Calculated properties

* Br6 Na2 Pb1 Sr1 (R3): TPSSh calculated min. direct gap 4.789 eV
* Ga4Al4TeSe7 (P3m1), +1% uniaxial strain along [11-20]: DD-RSH-CAM+SOC calculated min. direct gap 1.856 eV
* Cu2 O2 Sr1 (I4$_1$/amd), uniaxial strain ε = +1.6% along [110]: sX-LDA calculated min. direct gap 3.495 eV [experimental value: unstrained Cu2 O2 Sr1 (tetragonal, I41/amd): band gap = 3.3 eV (direct)]
* Hf3 S8 Sr2 (C2/m): DD-r2SCANH calculated min. direct gap 3.217 eV